Calculations on vacancy-mediated migration of Ru in tetragonal Nb4N3 (I4/mmm) (Nb sublattice, paired with V_Nb, rich limits at the elemental references or the onset of spontaneous vacancy formation, other compounds not considered) with optB86b-vdW on r2SCAN geometries (remark: the same calculation in r2SCAN missed its lab check; diffusion in real samples may be far faster) yield an activation energy of diffusion with equilibrium vacancies (Nb-rich) of 5.06 eV and an activation energy of diffusion with equilibrium vacancies (N-rich) of 3.05 eV.

Calculations on vacancy-mediated migration of Si in cubic TaC (Fm-3m) (Ta sublattice, paired with V_Ta, rich limits at the elemental references or the onset of spontaneous vacancy formation, other compounds not considered) with PBEsol on r2SCAN geometries (remark: the same calculation in r2SCAN missed its lab check; a saddle isn't fully relaxed; diffusion in real samples may be far faster) yield an activation energy of diffusion with equilibrium vacancies (Ta-rich) of 7.86 eV and an activation energy of diffusion with equilibrium vacancies (C-rich) of 7.43 eV.

With PBEsol on r2SCAN geometries, we obtain for vacancy-mediated migration of In in tetragonal Al2Cu (I4/mcm) (Al sublattice, paired with V_Al, rich limits at the elemental references or the onset of spontaneous vacancy formation, other compounds not considered) (remark: the same calculation in r2SCAN missed its lab check; diffusion in real samples may be far faster) an activation energy of diffusion with equilibrium vacancies (Cu-rich) of 1.75 eV and an activation energy of diffusion with equilibrium vacancies (Al-rich) of 2.01 eV.

Calculations on W migration by the vacancy mechanism in TiB2 (P6/mmm) (on Ti's site, paired with a vacancy of Ti, rich limits set by the pure elements or spontaneous vacancies, ignoring other compounds) with RPBE on r2SCAN geometries (remark: the same calculation in r2SCAN missed its lab check; may not be converged with the cell's size; diffusion in real samples may be far faster) yield an activation energy of diffusion with equilibrium vacancies (Ti-rich) of 11.81 eV and an activation energy of diffusion with equilibrium vacancies (B-rich) of 8.71 eV.